Q: What does SevenNet-0 (machine-learned potential) give for Fe1 Ni1 Pt1 (100) (space group C2, no. 5) (film thickness 8.5 Å)?
A: The surface energy σ is 1.48 J/m2.

Task: estimate the DFT (r2SCAN) result for Au8 Sn1 Zn2 (100) (space group C2/m, no. 12) (film thickness 21.2 Å).
Answer: surface energy σ 0.90 J/m2

Task: estimate the r²SCAN+SOC result for Cr1 Ir1 (11-20) (space group P-6m2, no. 187) (film thickness 4.0 Å).
Answer: surface energy σ 2.48 J/m2

Q: What does r²SCAN+rVV10+SOC give for the (11-20) surface of Ca4N2BrI (space group R-3m) (5.6 Å film) (remark: doubtful: it includes the strain energy of another functional's geometry)?
A: The surface energy σ is 0.97 J/m2.

Q: What does DFT-PBEsol give for Cd1 Hg4 Se4 Te1 (100) (space group I-4m2, no. 119) (film thickness 6.6 Å)?
A: The surface energy σ is 0.24 J/m2.

Task: estimate the hybrid DFT (HSE06) result for Cd1 Cl6 Sn1 (10-10) (space group R-3, no. 148) (film thickness 9.0 Å).
Answer: surface energy σ 0.08 J/m2

Task: estimate the r²SCAN+rVV10 result for the (110) surface of ScTaCo2Bi2 (space group Pmn21) (7.7 Å film).
Answer: surface energy σ 2.01 J/m2

Task: estimate the r²SCAN+rVV10 result for Be1 Cd1 O2 (110) (space group I-42d, no. 122) (film thickness 9.8 Å) (remark: doubtful: it includes the strain energy of another functional's geometry).
Answer: surface energy σ 1.28 J/m2

Task: estimate the DFT-PBEsol result for Mg1 Te3 Zn2 (010) (space group Cc, no. 9) (film thickness 19.8 Å).
Answer: surface energy σ 0.35 J/m2

Task: estimate the DFT (r2SCAN) result for In1 Sn1 Zr1 (001) (space group Cmcm, no. 63) (film thickness 10.4 Å).
Answer: surface energy σ 1.16 J/m2

Task: estimate the DFT-PBEsol result for As1 B2 Nb4 Sn1 (11-20) (space group P-6m2, no. 187) (film thickness 8.3 Å).
Answer: surface energy σ 2.71 J/m2

Task: estimate the HSE12 result for Co2 Mo2 W1 (110) (space group I4mm, no. 107) (film thickness 4.4 Å) (remark: doubtful: it includes the strain energy of another functional's geometry).
Answer: surface energy σ 2.95 J/m2

Q: What does DFT-PBEsol give for the (10-10) surface of FeCo3Pd2 (space group P-3m1) (4.5 Å film)?
A: The surface energy σ is 2.15 J/m2.

Q: What does vdW-DF2 give for the (11-20) face of yttrium fluoroselenide (YSeF) (space group P6$_3$/mmc, no. 194) (film thickness 5.9 Å) (remark: doubtful: it includes the strain energy of another functional's geometry)?
A: The surface energy σ is 0.77 J/m2.

Task: estimate the DFT-PBEsol result for Nb2 Ru1 (001) (space group I4/mmm, no. 139) (film thickness 4.8 Å).
Answer: surface energy σ 3.17 J/m2

Q: What does MACE-MPA-0 (machine-learned potential) give for Ga2 Mg1 Te4 (101) (space group I-42m, no. 121) (film thickness 10.7 Å)?
A: The surface energy σ is 0.24 J/m2.

Q: What does DFT-PBEsol give for Ga1 Hf2 Ni2 (101) (space group P4/mbm, no. 127) (film thickness 11.8 Å)?
A: The surface energy σ is 2.21 J/m2.

Task: estimate the AM05 result for As2 Cs2 In2 O1 (010) (space group C2/m, no. 12) (film thickness 10.8 Å) (remark: doubtful: it includes the strain energy of another functional's geometry).
Answer: surface energy σ 0.45 J/m2

Task: estimate the PET-OMAD-S (machine-learned potential) result for Cd3 S2 Te1 (10-10) (space group P6$_3$mc, no. 186) (film thickness 3.7 Å).
Answer: surface energy σ 0.25 J/m2

Task: estimate the PET-OMAD-S (machine-learned potential) result for Al1 Pd2 (001) (space group Pnma, no. 62) (film thickness 3.9 Å).
Answer: surface energy σ 1.82 J/m2

Task: estimate the r²SCAN+SOC result for C1 Hf1 Si1 Zr1 (110) (space group P4/mmm, no. 123) (film thickness 10.0 Å) (remark: doubtful: it includes the strain energy of another functional's geometry).
Answer: surface energy σ 0.98 J/m2

Q: What does DFT (LDA) give for the (110) surface of Nb4Mo (space group I4/m) (15.4 Å film) (remark: doubtful: it includes the strain energy of another functional's geometry)?
A: The surface energy σ is 2.88 J/m2.

Q: What does DFT-PBEsol give for corundum-type indium sulfide (11-20) (film thickness 9.9 Å)?
A: The surface energy σ is 0.55 J/m2.

Task: estimate the vdW-DF3-opt2 result for Ge2 V3 W3 (10-10) (space group R32, no. 155) (film thickness 5.9 Å) (remark: doubtful: it includes the strain energy of another functional's geometry).
Answer: surface energy σ 2.87 J/m2

Task: estimate the DFT-PBEsol result for the (11-20) face of barium zinc oxysulfide (BaZnOS) (space group P3m1, no. 156) (film thickness 4.0 Å).
Answer: surface energy σ 0.47 J/m2

Q: What does DFT (LDA) give for the (010) surface of SrCa4O5 (space group C2/m) (6.8 Å film) (remark: doubtful: it includes the strain energy of another functional's geometry)?
A: The surface energy σ is 1.71 J/m2.

Task: estimate the DFT (r2SCAN) result for Nb1 Pd3 Zr4 (110) (space group P4/mmm, no. 123) (film thickness 7.2 Å).
Answer: surface energy σ 1.72 J/m2

Task: estimate the DFT (r2SCAN) result for orthorhombic BaCu$_2$Se$_2$ (010) (film thickness 8.3 Å).
Answer: surface energy σ 0.57 J/m2

Task: estimate the PET-OMAD-S (machine-learned potential) result for Al1 Au1 Ca1 (10-10) (space group P-62m, no. 189) (film thickness 6.2 Å).
Answer: surface energy σ 0.88 J/m2

Q: What does hybrid DFT (HSE06) give for the (10-10) surface of Cs3ClBr2 (space group P-3m1) (4.3 Å film)?
A: The surface energy σ is 0.18 J/m2.

Task: estimate the DFT-PBEsol result for the (110) surface of Sr2SnO4 (space group Cmce) (5.2 Å film).
Answer: surface energy σ 1.09 J/m2

Q: What does DFT (r2SCAN) give for Ag2 Ga1 Zn8 (001) (space group C2/m, no. 12) (film thickness 12.7 Å)?
A: The surface energy σ is 0.95 J/m2.